Simulation summary

crystal	symmetry	system	method	result
MnIn2SnO6	R3	at 300 K	r2SCAN+U	phononic part of the thermal conductivity 9.6 W/mK; k<sub>L</sub> (no isotope scattering) 9.6 W/mK; κ<sub>ph</sub> with boundary scattering for 100 nm grains 5.2 W/mK; lattice heat diffusivity 3.6 mm²/s; isochoric heat capacity per unit volume 2.65 MJ/(m³ K); C<sub>v</sub>-weighted anharmonic phonon linewidth as % of frequency 1.8
Mn3PtO8	R-3m	at 300 K	r2SCAN+U+rVV10	κ<sub>lat</sub> (a axis) 89 W/mK; κ<sub>L</sub> along b 89 W/mK; κ<sub>ph</sub> ∥ c 4.8 W/mK
Ba<sub>2</sub>BiInSe<sub>5</sub>	Cmc2<sub>1</sub>, #36	-	r2SCAN+rVV10	ΔE<sub>f</sub> -1.45 eV/atom
Ba<sub>3</sub>SeS<sub>2</sub>	Immm, #71	hole transport	HSE06 + spin-orbit coupling	Seebeck coefficient at 600 K and a carrier concentration of 1e+18 cm⁻³ 709 μV K⁻¹; Seebeck coefficient at 600 K and a carrier concentration of 1e+19 cm⁻³ 511 μV K⁻¹; Seebeck coefficient at 600 K and a carrier concentration of 1e+20 cm⁻³ 318 μV K⁻¹; Seebeck coefficient at 600 K and a carrier concentration of 1e+21 cm⁻³ 146 μV K⁻¹